{"compound": "SiC", "space_group": "F-43m, No. 216", "system": "O substituting for Si at an intrinsic stacking fault (ISF) on (111), in the q = 0 charge state", "method": "r2SCAN (VASP)", "remark": "not checked against measurements", "segregation energy (on the site nearest the fault plane, negative if bound) [eV]": -0.026, "change in the fault energy per 1% of sites (of the Si sites, estimated for a dilute random solution) [mJ/m²]": 0.9}
{"compound": "Sb_Si in ScSi(010) (Sc-terminated, site depth 0.4 Å)", "system": "cell axes ordered c < a < b, Sb displaced from the lattice site after relaxation", "method": "r2SCAN+rVV10 on rescaled rev-vdW-DF2 geometries", "remark": "the same calculation in rev-vdW-DF2 missed its lab check on pure metals; run without spin, though it may be magnetic; reference state: run without spin, though it may be magnetic", "segregation energy (from the like site 5.4 Å deep, negative if this site is favored) [eV]": -0.91}
{"compound": "Ag", "space_group": "Fm-3m, No. 225", "system": "In_Ag at the (111) CTB", "method": "PBEsol on rescaled r2SCAN geometries (VASP)", "remark": "not checked against measurements", "segregation energy (on the site nearest the fault plane, negative if bound) [eV]": -0.027}
{"compound": "one Nb atom in Ti(0001) (substitutional site, top surface layer)", "method": "BEEF-vdW on rescaled rev-vdW-DF2 geometries", "remark": "the same calculation in rev-vdW-DF2 missed its lab check on pure metals; magnetic, but relaxed without spin; reference state: magnetic, but relaxed without spin", "segregation energy (from the like site 4.5 Å deep, negative if this site is favored) [eV]": 0.03}